CaY2ZrO6 [R3], Li on Ca's site, in the growth that favours it most
functional: r²SCAN with HSE06 band edges
formation energy with Fermi level at valence band top (charge +1): 1.37 eV
formation energy with Fermi level at valence band top (charge 0): 1.92 eV
formation energy with Fermi level at valence band top (charge -1): 3.06 eV

Y(SeO3)F [P21/m], Cr on Y's site, in the growth that favours it most
functional: r²SCAN with HSE06 band edges
formation energy with Fermi level at valence band top (charge +3): 1.06 eV
formation energy with Fermi level at valence band top (charge +2): 0.34 eV
formation energy with Fermi level at valence band top (charge +1): 0.74 eV
formation energy with Fermi level at valence band top (charge 0): 1.30 eV
formation energy with Fermi level at valence band top (charge -1): 5.14 eV
formation energy with Fermi level at valence band top (charge -2): 9.57 eV

NaCa2IO6 [P21/c], Na on Ca's site, in equilibrium with the phases into which the crystal would decompose
functional: r²SCAN with HSE06 band edges
remark: further charges may be stable
formation energy with Fermi level at valence band top (charge +1): 2.35 eV
formation energy with Fermi level at valence band top (charge 0): 1.56 eV
formation energy with Fermi level at valence band top (charge -1): 3.04 eV

dolomite CaMg(CO3)2 [R-3], Li on Ca's site, in the growth that favours it most
functional: r²SCAN with HSE06 band edges
remark: further charges may be stable
formation energy with Fermi level at valence band top (charge 0): 1.21 eV
formation energy with Fermi level at valence band top (charge -1): 3.25 eV

Ca3SiO [Imma], O on Si's site, in the growth that favours it most
functional: r²SCAN with HSE06 band edges
remark: further charges may be stable
formation energy with Fermi level at valence band top (charge +2): 2.51 eV
formation energy with Fermi level at valence band top (charge +1): 2.23 eV
formation energy with Fermi level at valence band top (charge 0): 2.56 eV

CdBeS2 [I-42d], Li on Cd's site, in the growth that favours it most
functional: r²SCAN with HSE06 band edges
formation energy with Fermi level at valence band top (charge +1): 0.75 eV
formation energy with Fermi level at valence band top (charge 0): 1.07 eV
formation energy with Fermi level at valence band top (charge -1): 1.55 eV

LaCOB [Cm], V<sub>O</sub> defect, 2a (0.17, 0, 0.08), allowed μ<sub>i</sub> giving the lowest defect ΔH<sub>f</sub>
functional: r²SCAN with HSE06 band edges
formation energy with Fermi level at valence band top (charge +2): -4.85 eV
formation energy with Fermi level at valence band top (charge +1): -1.96 eV
formation energy with Fermi level at valence band top (charge 0): 2.62 eV
formation energy with Fermi level at valence band top (charge -1): 8.00 eV
formation energy with Fermi level at valence band top (charge -2): 13.84 eV
formation energy with Fermi level at valence band top (charge -3): 20.11 eV

SrCa(CO<sub>3</sub>)<sub>2</sub> [Pmc2<sub>1</sub>], La<sub>Sr</sub> defect, under the most favorable growth conditions for the defect
functional: r²SCAN with HSE06 band edges
remark: further charges may be stable
formation energy with Fermi level at valence band top (charge +1): -3.25 eV
formation energy with Fermi level at valence band top (charge 0): 2.03 eV
formation energy with Fermi level at valence band top (charge -1): 7.25 eV

Ca<sub>3</sub>MgO<sub>4</sub> [Cmmm], Cl<sub>O</sub> defect, 4h site at (0.26, 0, 0.5), under the most favorable growth conditions for the defect
functional: r²SCAN with HSE06 band edges
remark: further charges may be stable
formation energy with Fermi level at valence band top (charge +1): -2.40 eV

silicon diselenide [P2<sub>1</sub>/c], F<sub>Se</sub> defect, Wyckoff site 4e at 0.28, 0.03, 0.62, growth conditions giving the lowest defect formation energy
functional: r²SCAN+rVV10 with HSE06 band edges
formation energy with Fermi level at valence band top (charge +1): -0.03 eV
formation energy with Fermi level at valence band top (charge 0): 2.04 eV
formation energy with Fermi level at valence band top (charge -1): 3.67 eV

Mg<sub>3</sub>SeS<sub>2</sub> [Immm], Tm<sub>Mg</sub> defect, 4i, frac. coords. 0 0 0.33, growth conditions minimizing the defect's E<sub>form</sub>
functional: r²SCAN with HSE06 band edges
remark: further charges may be stable
formation energy with Fermi level at valence band top (charge +1): -2.30 eV
formation energy with Fermi level at valence band top (charge 0): 0.91 eV

skutterudite Co<sub>2</sub>Ge<sub>3</sub>S<sub>3</sub> [R-3], N<sub>S</sub> defect, Wyckoff position 18f (0.02, 0.84, 0.83), at the chemical potential limit most favorable to the defect
functional: r²SCAN with HSE06 band edges
formation energy with Fermi level at valence band top (charge 0): 2.72 eV
formation energy with Fermi level at valence band top (charge -1): 2.73 eV